- Ni(CO)4 adsorbed on Al/Ni-terminated NiAl(110) precovered with 5.3 CH3 per nm², 0.94 nm² cell: RPBE//rev-vdW-DF2 (remark: the same calculation in rev-vdW-DF2 missed its lab check on clean surfaces; the layer rearranges into a lower form than its reference; it binds differently on the clean surface) E$_{ads}$ − E$_{ads}$(clean surface), positive if weaker -0.40 eV
- aqueous cleavage of the Si-F bond of Si(OSiH3)2(OH)-F (a cluster model of fluorinated SiO2) by OH⁻, microsolvated by 3 extra waters, 1 mol/L etchant, associative route: ωB97M-V/C-PCM//B3LYP-D4 (remark: this method missed its lab check) free energy of the pre-reaction complex with respect to the isolated reactants at 25 °C -28.4 kJ mol⁻¹, G(TS1) − ΣG(isolated reactants) at 25 °C (Si–O bond formation and 2 H transfers) 23.4 kJ mol⁻¹, ΔG(INT) vs. separated reactants (adduct, 25 °C) -30.0 kJ mol⁻¹, ΔG‡(TS2) with respect to the separated reactants for Si–F bond scission at 25 °C -17.4 kJ mol⁻¹, ΔG of the product complex vs. separated reactants (25 °C) -39.0 kJ mol⁻¹
- CH$_{2}$CO(a) → CH$_{2}$C(a) + O(a) on the Ir(211) facet: harmonic transition-state theory on rev-vdW-DF2 (remark: this method missed its lab check on barriers) log10 k$_{fwd}$ (s⁻¹) at 200 °C 5.8, log10 k$_{fwd}$ (s⁻¹) at 300 °C 6.8, log10 k$_{fwd}$ (s⁻¹) at 400 °C 7.5, log10 of the backward rate constant in site⁻¹ s⁻¹ at 300 °C and unit coverages 3.4, log10 of the reaction probability per gas-surface collision at 300 °C 0.0
- Ru(0001)/a-SiO$_{2}$/Ru(0001) stack with 1.1 extra O atoms per nm², Si atom (bonded to 3 O at 1.63 to 1.67 Å and 1 Si at 2.49 Å; 1.3 Å from the defect's centre; 4.4 Å into the amorphous SiO2 from the electrode's outer plane) at an O vacancy (3.8 Å into the amorphous SiO2 from the electrode's outer plane) in a stack: r²SCAN ΔSCF (remark: atoms' shifts narrowly missed their lab check; one small model of the interface; the frozen core made Si's shifts 12% too large in test molecules) XPS binding-energy shift of Si 2p from the same atom's defect-free value -0.96 eV
- the aqueous reaction Si(NH2)3(CH2SiH3) + H2O → SiH3(CH3) + Si(OH)(NH2)3, undissociated molecules at 1 mol/L in pure water, no explicit solvent: DLPNO-CCSD(T)/CBS//B3LYP-D4 plus ωB97M-V/SMD solvation (remark: checked against only a few measurements) reaction free energy at 25 °C -101.1 kJ mol⁻¹
- hexagonal gallium nitride, zirconium replacing gallium, q = +1, w/o free-carrier scattering, directional avg.: PBEsol (partly with r²SCAN force constants) + T-matrix and Boltzmann transport (remark: the same calculation in r2SCAN missed its lab check on dopants that give free carriers; the defect's scattering is probably a little low; from a small supercell, whose images affect the defect strongly) κ$_{ph}$ (T = 300 K, n$_{def}$ = 1 × 10¹⁷ cm⁻³) 224 W m⁻¹ K⁻¹, κ$_{ph}$ (T = 300 K, n$_{def}$ = 1 × 10¹⁸ cm⁻³) 223 W m⁻¹ K⁻¹, phonon contribution to the thermal conductivity at room temperature with 1 × 10¹⁹ defects per cm³ 209 W m⁻¹ K⁻¹, lattice thermal conductivity κ$_{L}$ (300 K, 1e20 defects/cm³) 145 W m⁻¹ K⁻¹, lattice part of the thermal conductivity at room temperature with 1 × 10²¹ defects per cm³ 55.9 W m⁻¹ K⁻¹
- the gas-phase ion-pair formation e⁻ + Mo(CO)5(OH2) → Mo(CO)5⁻ + H2O⁺ + e⁻: ωB97M-V//ωB97X-D3(BJ) (remark: not checked against measurements) 0 K thermochemical limit for the reaction 11.45 eV
- rhombohedral yttrium oxyfluoride (R$\bar{3}$m, rhombohedral), sodium interstitial: r2SCAN (remark: this charge state isn't settled; may be far off, from a poor partition) Bader charge of the Na atom in charge state +1 0.86 e, Bader charge of the Na atom in charge state -1 0.86 e